Calculated properties

## cleavage of the Si–O bond in Si(CH3)(OH)2-OSiH3, a molecular model of low-k organosilicate glass, by the F⁻ ion in water, 6 extra explicit H2O, [etchant] = 1 M, associative pathway
LC-ωPBE-D3(BJ)/SMD//B3LYP-D4 results
remark: this method missed its lab check; the change with temperature is unreliable
log10 of the Eyring rate constant per bond (s⁻¹) at 80 °C and 1 M etchant: 1.5

## H2PO4⁻-induced splitting of the Si–N bond of the water-solvated silicon nitride cluster SiH(OH)2-NHSiH3, 3 extra explicit H2O, [etchant] = 1 M, associative pathway
LC-ωPBE-D3(BJ)/SMD//B3LYP-D4 results
remark: this method missed its lab check; the change with temperature is unreliable; ωB97M-V's Si-N barriers are far below those from measured etch rates
log10 of the Eyring rate constant per bond (s⁻¹) at 80 °C and 1 M etchant: 3.1
log10 of the Eyring rate constant per bond (s⁻¹) at 160 °C and 1 M etchant: 2.9

## aqueous-phase scission of the aluminum–nitrogen bond in Al(OH)2(H2O)-NHAl(OH)2(H2O) (a molecular model for AlN) by HBr, 3 additional explicit water molecules, 1 M preassociated etchant, incoming ligand binds to the metal first
LC-ωPBE-D3(BJ)/SMD//B3LYP-D4 results
remark: this method missed its lab check; the change with temperature is unreliable; the metal has fewer neighbors than in many solids, so may react far more easily than its film; the metal may hold too few waters; ωB97M-V's barriers on metals are below measured ones; forms with a further bridge, which can be much lower, were left out
per-bond log10 TST rate (rate in s⁻¹) for 1 M preassociated etchant at T = 80 °C: 1.1

## the aqueous cleavage of the Si-Si bond of Si(SiH3)F2-SiH3 (a cluster model of silicon) by water, 4 further explicit waters, in pure water, associative path
DLPNO-CCSD(T)/CBS//B3LYP-D4 plus ωB97M-V/SMD solvation results
remark: this method missed its lab check; the change with temperature is unreliable
log10 of the reaction rate per bond in 1/s from the Eyring equation for pure water at 80 °C: -1.9
log10 of the reaction rate per bond in 1/s from the Eyring equation for pure water at 160 °C: -0.9

## H3O⁺-mediated Si–Ge bond hydrolysis in Si(OH)3–GeH3 (SiGe cluster model) in aqueous solution, 3 extra explicit H2O, [etchant] = 1 M, associative pathway
PBE0-D3(BJ)/SMD//B3LYP-D4 results
remark: this method missed its lab check; the change with temperature is unreliable; probably too high, as the hydronium must stay beside the bond; ωB97M-V's barriers for Ge and SiGe are far above those from measured etch rates
log10 of the Eyring rate constant per bond (s⁻¹) at 80 °C and 1 M etchant: -7.1
log10 of the Eyring rate constant per bond (s⁻¹) at 160 °C and 1 M etchant: -5.4

## aqueous W–O cleavage reaction between NH2OH (reacting at its O site) and WO2(OH)-OWO2OH (a molecular model of WO3), 3 additional explicit water molecules, 1 M etchant, pathway in which the metal first binds the incoming group
r2SCAN-D4/SMD//B3LYP-D4 results
remark: this method missed its lab check; the change with temperature is unreliable; the metal has fewer neighbors than in many solids, so may react far more easily than its film; the metal may hold too few waters; ωB97M-V's barriers on metals are below measured ones; forms with a further bridge, which can be much lower, were left out
log10 of the Eyring rate constant per bond (s⁻¹) at 80 °C and 1 M etchant: 6.9

## aqueous cleavage of the Si-Si bond of SiH3-SiH3 (a cluster model of silicon) by water, direct mechanism in pure water, no adduct, 2 extra explicit H2O
LC-ωPBE-D3(BJ)/SMD//B3LYP-D4 results
remark: this method missed its lab check; the change with temperature is unreliable
log10 of the reaction rate per bond in 1/s from the Eyring equation for pure water at 80 °C: -12.1
log10 of the reaction rate per bond in 1/s from the Eyring equation for pure water at 160 °C: -8.9

## oxidation of the Si–Ge bond in the SiGe cluster model Si(GeH3)(SiH3)(OH)-GeH3 by H2O2 in aqueous solution, reactants plus 3 explicit H2O, etchant conc. 1 M, multistep oxidative route
ωB97M-V/C-PCM//B3LYP-D4 results
remark: this method missed its lab check; the change with temperature is unreliable; ωB97M-V's barriers for Ge and SiGe are far above those from measured etch rates
log10 of the Eyring rate constant per bond (s⁻¹) at 80 °C and 1 M etchant: -3.3

## cleavage of the Si–N bond in the silicon nitride model cluster Si(NH2)2(OH)-N(SiH3)2 by aqueous OH⁻ in the presence of N(CH3)4⁺, associative mechanism, 3 additional explicit waters, preformed etchant complex at 1 mol/L
PBE0-D3(BJ)/SMD//B3LYP-D4 results
remark: this method missed its lab check; the change with temperature is unreliable; ωB97M-V's Si-N barriers are far below those from measured etch rates
per-bond log10 TST rate (rate in s⁻¹) for 1 M preassociated etchant at T = 80 °C: 3.0

## Si(OH)2F-OH + HF + HCl in water, Si-O bond cleavage, associative mechanism, 3 additional explicit waters, preformed etchant complex at 1 mol/L
LC-ωPBE-D3(BJ)/SMD//B3LYP-D4 results
remark: this method missed its lab check; the change with temperature is unreliable
per-bond log10 TST rate (rate in s⁻¹) for 1 M preassociated etchant at T = 80 °C: 4.0

## the aqueous cleavage of the Ge-O bond of Ge(OH)F2-OSiH3 (a cluster model of SiGe's oxide) by H2O2 (keeping its O-O bond), 3 further explicit waters, etchant at 1 mol/L, associative path
LC-ωPBE-D3(BJ)/SMD//B3LYP-D4 results
remark: this method missed its lab check; the change with temperature is unreliable; another of the molecules may react from a side branch more easily
log10 of the Eyring rate constant per bond (s⁻¹) at 80 °C and 1 M etchant: 5.3

## H2F3⁻-induced splitting of the Si–N bond of the water-solvated silicon nitride cluster Si(NHSiH3)F2-NHSiH3, 3 extra explicit H2O, [etchant] = 1 M, associative pathway
ωB97M-V/C-PCM//B3LYP-D4 results
remark: this method missed its lab check; the change with temperature is unreliable; rough, as its top isn't a saddle; ωB97M-V's Si-N barriers are far below those from measured etch rates
log10 of the Eyring rate constant per bond (s⁻¹) at 80 °C and 1 M etchant: 3.3

## aqueous-phase scission of the silicon–nitrogen bond in Si(NH2)3-NHBH2 (a molecular model for SiBN) by HF, 3 extra explicit H2O, [etchant] = 1 M, associative pathway
LC-ωPBE-D3(BJ)/SMD//B3LYP-D4 results
remark: this method missed its lab check; the change with temperature is unreliable; probably overstates the barrier, as another protonated group would leave first; ωB97M-V's Si-N barriers are far below those from measured etch rates
log10 of the Eyring rate constant per bond (s⁻¹) at 80 °C and 1 M etchant: -0.6

## aqueous reaction Hf(OH)3-OSi(OH)3 + HF (Hf–O cleavage, Hf silicate cluster model), 3 additional explicit water molecules, 1 M etchant, pathway in which the metal first binds the incoming group
ωB97M-V/C-PCM//B3LYP-D4 results
remark: this method missed its lab check; the change with temperature is unreliable; the metal has fewer neighbors than in many solids, so may react far more easily than its film; the metal may hold too few waters; ωB97M-V's barriers on metals are below measured ones; forms with a further bridge, which can be much lower, were left out
log10 of the Eyring rate constant per bond (s⁻¹) at 80 °C and 1 M etchant: 4.9

## HF2⁻ attack on a Si(OSiH3)F2-OSiH3 cluster representing SiO2 with Si–O bond rupture in aqueous medium, 6 extra explicit H2O, [etchant] = 1 M, associative pathway
r2SCAN-D4/SMD//B3LYP-D4 results
remark: this method missed its lab check; the change with temperature is unreliable
log10 of the Eyring rate constant per bond (s⁻¹) at 80 °C and 1 M etchant: 6.9

## Si-N bond scission by aqueous HF in Si(NH2)3-NH2 (a model cluster for Si3N4), no extra explicit H2O, [etchant] = 1 M, associative mechanism
PBE0-D3(BJ)/SMD//B3LYP-D4 results
remark: this method missed its lab check; the change with temperature is unreliable; ωB97M-V's Si-N barriers are far below those from measured etch rates
log10 of the Eyring rate constant per bond (s⁻¹) at 80 °C and 1 M etchant: 6.4

## H3O⁺-mediated In–P bond hydrolysis in In(OH)2(H2O)–PH2 (InP cluster model) in aqueous solution, hydrolysis in 1 M etchant with 4 extra explicit solvent waters
ωB97M-V/C-PCM//B3LYP-D4 results
remark: this method missed its lab check; the change with temperature is unreliable; the metal has fewer neighbors than in many solids, so may react far more easily than its film; the metal may hold too few waters; ωB97M-V's barriers on metals are below measured ones
log10 of the Eyring rate constant per bond (s⁻¹) at 80 °C and 1 M etchant: -2.0
log10 of the Eyring rate constant per bond (s⁻¹) at 160 °C and 1 M etchant: 0.7

## aqueous-phase scission of the zirconium–oxygen bond in Zr(OH)3-OZr(OH)3 (a molecular model for ZrO2) by HF, without additional explicit water molecules, etchant 1 mol L⁻¹, route in which the metal binds the incoming group first
PBE0-D3(BJ)/SMD//B3LYP-D4 results
remark: this method missed its lab check; the change with temperature is unreliable; the metal has fewer neighbors than in many solids, so may react far more easily than its film; the metal may hold too few waters; ωB97M-V's barriers on metals are below measured ones; forms with a further bridge, which can be much lower, were left out
log10 of the Eyring rate constant per bond (s⁻¹) at 80 °C and 1 M etchant: 4.2

## water-induced rupture of the Ge–Ge bond in the model germanium cluster Ge(GeH3)2(OH)-GeH3 with the aid of NH3 in aqueous medium, 3 extra explicit H2O, [etchant] = 1 M, associative pathway
r2SCAN-D4/SMD//B3LYP-D4 results
remark: this method missed its lab check; the change with temperature is unreliable; ωB97M-V's barriers for Ge and SiGe are far above those from measured etch rates
log10 of the Eyring rate constant per bond (s⁻¹) at 80 °C and 1 M etchant: -2.8

## SiF3-CH2NH2 cluster (modelling a low-k film, as deposited or after a plasma) undergoing Si-C bond cleavage by F⁻ in water, 3 extra explicit H2O, [etchant] = 1 M, associative pathway
PBE0-D3(BJ)/SMD//B3LYP-D4 results
remark: this method missed its lab check; the change with temperature is unreliable
log10 of the Eyring rate constant per bond (s⁻¹) at 80 °C and 1 M etchant: -4.9

## breaking of the Si-Ge bond in a cluster model of SiGe, Si(OH)3-Ge(GeH3)3, on reaction with F⁻ in the aqueous phase, 3 extra explicit H2O, [etchant] = 1 M, associative pathway
ωB97M-V/C-PCM//B3LYP-D4 results
remark: this method missed its lab check; the change with temperature is unreliable; ωB97M-V's barriers for Ge and SiGe are far above those from measured etch rates
log10 of the Eyring rate constant per bond (s⁻¹) at 80 °C and 1 M etchant: 5.1

## aqueous etching of the Ge-Ge bond of a corner Ge(OH)-Ge on a ten-atom germanium cage capped with H (a cluster model of a (111) germanium face) by HF2⁻, 3 extra explicit H2O, [etchant] = 1 M, associative pathway
LC-ωPBE-D3(BJ)/SMD//B3LYP-D4 results
remark: this method missed its lab check; the change with temperature is unreliable; ωB97M-V's barriers for Ge and SiGe are far above those from measured etch rates
log10 of the Eyring rate constant per bond (s⁻¹) at 80 °C and 1 M etchant: -12.2

## the aqueous cleavage of the Al-O bond of Al(OH)2(H2O)-OSi(OH)3 (a cluster model of a silicate of Al) by H3PO4, 3 further explicit waters, etchant at 1 mol/L, a path on which the metal first binds the new group
ωB97M-V/C-PCM//B3LYP-D4 results
remark: this method missed its lab check; the metal has fewer neighbors than in many solids, so may react far more easily than its film; the metal may hold too few waters; ωB97M-V's barriers on metals are below measured ones; forms with a further bridge, which can be much lower, were left out
log10 of the Eyring rate constant per bond (s⁻¹) at 25 °C and 1 M etchant: 4.8

## peroxyacetic acid oxidation of the Ge-Ge bond in GeH(GeH3)(SiH3)-GeH3, a cluster model of SiGe, in water, +3 explicit H2O, 1 M etchant, 1-step oxidation
PBE0-D3(BJ)/SMD//B3LYP-D4 results
remark: this method missed its lab check; the change with temperature is unreliable; B3LYP-D4 and ωB97M-V disagree, so the saddle may be misplaced; ωB97M-V's barriers for Ge and SiGe are far above those from measured etch rates
log10 of the Eyring rate constant per bond (s⁻¹) at 80 °C and 1 M etchant: -7.5

## aqueous-phase hydrolysis of the Si-O linkage by water in the Si(OSiH3)(OH)2-OSiH3 cluster representing SiO2, no extra explicit H2O, [etchant] = 1 M, associative mechanism
DLPNO-CCSD(T)/CBS//B3LYP-D4 plus ωB97M-V/SMD solvation results
remark: this method missed its lab check; the change with temperature is unreliable
log10 of the reaction rate per bond in 1/s from the Eyring equation for pure water at 80 °C: -10.7
log10 of the reaction rate per bond in 1/s from the Eyring equation for pure water at 160 °C: -7.4

## breaking of the Si-P bond of SiF3-PH2 by H2O in water, with SiF3-PH2 as a cluster model of P-doped silicon, extra explicit H2O: 3, medium: pure water, mechanism: associative
ωB97M-V/C-PCM//B3LYP-D4 results
remark: this method missed its lab check; the change with temperature is unreliable
log10 of the reaction rate per bond in 1/s from the Eyring equation for pure water at 80 °C: 3.8
log10 of the reaction rate per bond in 1/s from the Eyring equation for pure water at 160 °C: 3.9

## attack of OH⁻, accompanied by N(CH3)4⁺, that cleaves the Si–Ge bond of Si(GeH3)2(OH)-GeH3 (a molecular model of SiGe) in water, associative mechanism, 3 additional explicit waters, preformed etchant complex at 1 mol/L
ωB97M-V/C-PCM//B3LYP-D4 results
remark: this method missed its lab check; the change with temperature is unreliable; ωB97M-V's barriers for Ge and SiGe are far above those from measured etch rates
per-bond log10 TST rate (rate in s⁻¹) for 1 M preassociated etchant at T = 80 °C: 6.1

## Si-O scission in Si(CF3)(OH)2-OSiH3 by H3O⁺-mediated hydrolysis in water, modelling a low-k film or a silane-derived monolayer, 3 extra explicit H2O, [etchant] = 1 M, associative pathway
r2SCAN-D4/SMD//B3LYP-D4 results
remark: this method missed its lab check; the change with temperature is unreliable; probably too high, as the hydronium must stay beside the bond
log10 of the Eyring rate constant per bond (s⁻¹) at 80 °C and 1 M etchant: -0.7
log10 of the Eyring rate constant per bond (s⁻¹) at 160 °C and 1 M etchant: -0.1

## the aqueous cleavage of the Si-Si bond of Si(SiH3)(OH)2-SiH3 (a cluster model of silicon) by OH⁻, 1 further explicit water, etchant at 1 mol/L, associative path
DLPNO-CCSD(T)/CBS//B3LYP-D4 plus ωB97M-V/SMD solvation results
remark: this method missed its lab check; the change with temperature is unreliable; with so few waters the barrier may be far off
log10 of the Eyring rate constant per bond (s⁻¹) at 80 °C and 1 M etchant: 5.3

## H3PO4-promoted aqueous-phase hydrolysis of the Si-N linkage in the SiF3-NHCH3 cluster representing SiCN, 3 extra explicit H2O, [etchant] = 1 M, associative pathway
r2SCAN-D4/SMD//B3LYP-D4 results
remark: this method missed its lab check; the change with temperature is unreliable; ωB97M-V's Si-N barriers are far below those from measured etch rates
log10 of the Eyring rate constant per bond (s⁻¹) at 80 °C and 1 M etchant: 5.1
log10 of the Eyring rate constant per bond (s⁻¹) at 160 °C and 1 M etchant: 7.0

## OH⁻-induced splitting of the Si–N bond of the water-solvated silicon nitride cluster Si(OH)3-NHSiH3, 2 extra explicit H2O, [etchant] = 1 M, associative pathway
ωB97M-V/C-PCM//B3LYP-D4 results
remark: this method missed its lab check; the change with temperature is unreliable; ωB97M-V's Si-N barriers are far below those from measured etch rates
log10 of the Eyring rate constant per bond (s⁻¹) at 80 °C and 1 M etchant: 4.7

## attack of two HF on the Si–N bond of Si(OSiH3)(NH2)2–NHSiH3 (SiON cluster model) in water, associative mechanism, 3 additional explicit waters, preformed etchant complex at 1 mol/L
LC-ωPBE-D3(BJ)/SMD//B3LYP-D4 results
remark: this method missed its lab check; the change with temperature is unreliable; probably overstates the barrier, as another protonated group would leave first; another path, with a much lower barrier, may be taken instead; ωB97M-V's Si-N barriers are far below those from measured etch rates
per-bond log10 TST rate (rate in s⁻¹) for 1 M preassociated etchant at T = 80 °C: 9.2